* tantalum vanadium sulfide (Ta₂VS₆) (Cm, No. 8): r2SCAN+rVV10 formation energy -1.17 eV per atom
* scandium titanium nitride (ScTiN₂) (C2/m, No. 12): r2SCAN meta-GGA formation energy -2.05 eV per atom
* Mg₂TeO₅ (C2/c, No. 15): r2SCAN meta-GGA formation energy -2.15 eV per atom
* CaSb₄Te₇ (P3̄m1, No. 164): optB86b-vdW formation energy -0.36 eV per atom